First-principles data

With WC, we obtain for Pb substituting for Tl in Na2AgTlF6 (R3) (1 in 4) a computed largest energy gap near the Fermi level of 1.509 eV and a computed energy gap between occupied and unoccupied states of 0.000 eV. Calculations on a (11-20)-oriented surface of Ce2O2S (P-3m1) (7.8-Å-thick slab) with DFT-HSE06 yield a net magnetization of 0.40 μ_B/atom. Calculations on a (10-10)-oriented surface of LaIrAl (P-62m) (12.2-Å-thick slab) with DFT-r2SCAN yield a computed band gap of 0.00 eV. Calculations on RbNiBr3 (P63/mmc) with DFT-r2SCAN (remark: not the ground state) yield a formation enthalpy of -1.35 eV per atom. Calculations on AlGa5P2As4 (C2/m) with DFT-PBEsol yield a DOS within ~0.4 eV of EF of 0.462 states/eV per atom, an isotropic shear modulus μ (Hill approximation) of 26.90 GPa, a Young's modulus (Voigt–Reuss–Hill average) of 73.14 GPa, a Poisson's ratio νH in the Hill approximation of 0.359, a polycrystalline P-wave velocity of 4.631 km/s and a transverse sound velocity vt of the polycrystalline aggregate of 2.171 km/s. Calculations on the point defect Ir(Ti) in 1T-TiTe2 (P-3m1) (site fraction 1/9) with vdW-DF3-opt2 (remark: doubtful: it includes the strain energy of another functional's geometry) yield an energy of substitution of 1.99 eV. Calculations on a nanosheet of AgSb2Te4 (R-3m) (2-layer stack) with optB88-vdW yield a cleavage energy Ecl of 0.44 J m-2. Calculations on RhZn2Ga (P21/m) with PET-OMAD-S (machine-learned potential) yield an isotropic shear modulus μ (Hill approximation) of 45.62 GPa, a Young's modulus (Voigt–Reuss–Hill average) of 122.9 GPa, a Poisson's ratio νH in the Hill approximation of 0.346, a polycrystalline P-wave velocity of 4.605 km/s, a transverse sound velocity vt of the polycrystalline aggregate of 2.232 km/s and a Debye temperature from elastic constants of 311.7 K. Calculations on NaPoSeS (F222) with TM yield a DOS within ~0.4 eV of EF of 0.233 states/eV per atom. With r²SCAN+rVV10, we obtain for a neutral Pd-on-Fe antisite (next to 8 Co and 4 Fe) in Fe3Co7Pd2 (Pmmm) (36-atom cell, from the pure elements) (remark: doubtful: it includes the strain energy of another functional's geometry) a formation energy E_f of 0.06 eV. Calculations on W2Mo8Cr (C2/m) with MACE-MPA-0 (machine-learned potential) yield an isotropic shear modulus μ (Hill approximation) of 119.5 GPa, a Young's modulus (Voigt–Reuss–Hill average) of 318.2 GPa, a Poisson's ratio νH in the Hill approximation of 0.331, a polycrystalline P-wave velocity of 6.387 km/s, a transverse sound velocity vt of the polycrystalline aggregate of 3.208 km/s and a Debye temperature from elastic constants of 430.2 K. Calculations on PdRhSe3 (R-3) with DFT-HSE06 (remark: doubtful: it includes the strain energy of another functional's geometry) yield a formation enthalpy of -0.43 eV per atom. Calculations on the point defect Al(Mo) in MoVS2Se2 (P-6m2) (site fraction 1/4) with SOGGA yield a DOS within ~0.4 eV of EF of 0.584 states/eV per atom, a spin polarization around the Fermi energy of -16.59 %, a total spin magnetic moment of the cell of 2.957 μB and a largest local magnetic moment (spin contribution) of 0.741 μB. Calculations on Li5CuO4 (C2/m) with TM (remark: doubtful) yield a directionally averaged hole effective mass (harmonic mean) of 3.272 mₑ. With DFT-r2SCAN, we obtain for a (110)-oriented surface of TaMnFeSn (F-43m) (10.7-Å-thick slab) a largest local magnetic moment (spin contribution) of 3.782 μB. Calculations on the point defect O(N) (site 2 of 3) in Nb4VN5 (P-6m2) (site fraction 1/20) with r²SCAN+D3(BJ) yield an energy of substitution of -1.25 eV. Calculations on the point defect P(Ge)^{×} in PbGeP2O8 (C2/c) (48-atom cell, chemical potentials of the pure elements) with DFT-r2SCAN yield a formation energy E_f of 3.06 eV. Calculations on V2PdAu5 (I4/mmm) with DFT-PBEsol yield a computed band gap of 0.00 eV. Calculations on RuB (Immm) with r²SCAN+SOC yield a computed band gap of 0.00 eV. With DFT-r2SCAN, we obtain for the point defect Cr(Ti) in half-Heusler TiPtGe (F-43m) (x_Cr = 12.5%) a lattice constant a of 5.945 angstrom, an average distance from the impurity site to the 4 nearest atoms of 2.562 angstrom and a ΔV_atom/V_atom of -0.222 %. Calculations on the point defect Se(S) in a sheet of ordered InTe0.5S0.5 (site fraction 1/9) with N12 (remark: doubtful) yield an EA of 4.48 eV. Calculations on a (11-20)-oriented surface of HfZrCTe (P-3m1) (8.7-Å-thick slab) with DFT-HSE06 yield an electron work function of 3.99 eV. Calculations on the (100) surface of CoAg3Cu2 (C2/m) (12.3 Å film) with DFT-PBEsol yield a net magnetization of 0.25 μ_B/atom. Calculations on the point defect V(Pt)^{×} (site 4 of 4) in HfPt4Se9Te (P3m1) (45-atom simulation cell) with DFT (LDA) yield a DOS within ~0.4 eV of EF of 0.346 states/eV per atom.